DFT results

compound & symmetry & functional & volume [A^3/atom] \\
\hline
C2KN4Ti & R-3m, no. 166 & r2SCAN & 13 \\